## BeMn(BO<sub>3</sub>)<sub>2</sub> in No. 148
r²SCAN+U results
remark: the magnetic order is undecided
magnetic moment per atom: 0.30 Bohr magnetons per atom

## Ba<sub>3</sub>Cu<sub>2</sub>O<sub>5</sub> in No. 71
r²SCAN+U results
magnetic moment per atom: 0.00 Bohr magnetons per atom

## HgI2 in Cmce
HSE06+D3 results
magnetic moment per atom: 0.00 Bohr magnetons per atom

## copper divanadate (Cu<sub>2</sub>V<sub>2</sub>O<sub>7</sub>) in No. 62
r²SCAN+U results
magnetic moment per atom: 0.00 Bohr magnetons per atom

## diantimony tritelluride (Sb<sub>2</sub>Te<sub>3</sub>) in No. 166
HSE06+D3 results
magnetic moment per atom: 0.00 Bohr magnetons per atom

## Mg<sub>4</sub>VO<sub>5</sub> in No. 166
r²SCAN+U results
magnetic moment per atom: 0.00 Bohr magnetons per atom

## Sc<sub>2</sub>Rh<sub>6</sub>B in No. 225
r²SCAN results
magnetic moment per atom: 0.00 Bohr magnetons per atom

## DyZnGa in No. 186
r²SCAN results
remark: 4f moments left out
magnetic moment per atom: 0.00 Bohr magnetons per atom

## Mo<sub>3</sub>N<sub>4</sub>H in No. 156
GGA-PBEsol results
magnetic moment per atom: 0.00 Bohr magnetons per atom

## Mg<sub>4</sub>CdS<sub>5</sub> in No. 119
r²SCAN results
magnetic moment per atom: 0.00 Bohr magnetons per atom

## ZnGeF6 in R-3
r²SCAN results
magnetic moment per atom: 0.00 Bohr magnetons per atom

## MnPt3O6 in Cmmm
r²SCAN+U results
magnetic moment per atom: 0.00 Bohr magnetons per atom

## KMgPO4 in P21
r²SCAN results
magnetic moment per atom: 0.00 Bohr magnetons per atom

## SrTa<sub>2</sub>Si<sub>4</sub>O<sub>14</sub> in No. 4
r²SCAN results
magnetic moment per atom: 0.00 Bohr magnetons per atom

## Hf<sub>2</sub>Nb<sub>3</sub>Cu<sub>2</sub> in No. 65
r²SCAN results
magnetic moment per atom: 0.00 Bohr magnetons per atom

## Cu<sub>2</sub>HgO<sub>4</sub> in No. 141
r²SCAN+U results
magnetic moment per atom: 0.00 Bohr magnetons per atom